First-principles data

With r²SCAN, we obtain for VCrSi4 in P2 a first-stage gravimetric Al uptake capacity of 37.6 %. With r²SCAN, we obtain for Y4Al2O in I4/mmm a first-stage gravimetric Al uptake capacity of 2.2 %. With r²SCAN, we obtain for Sc4C2S in R-3m a first-stage gravimetric Al uptake capacity of 4.0 %. With r²SCAN, we obtain for Y4Ga2O in I4/mmm a first-stage gravimetric Al uptake capacity of 1.8 %. Calculations on Ag3Al in Pm-3m with r²SCAN yield a first-stage gravimetric Al uptake capacity of 15.4 %. Calculations on La3CS2 in Fddd with r²SCAN yield a first-stage gravimetric Al uptake capacity of 1.6 %. Calculations on Tb3Al in Pm-3m with r²SCAN yield a first-stage gravimetric Al uptake capacity of 2.7 %. With r²SCAN, we obtain for HfZrN2 in P4/mmm a first-stage gravimetric Al uptake capacity of 27.2 %.